| Compound | Symmetry | Theory | Energy of formation [eV per atom] |
|---|---|---|---|
| PtAgC (platinum silver carbide) | P3̄m1 | DFT-r2SCAN | 0.31 |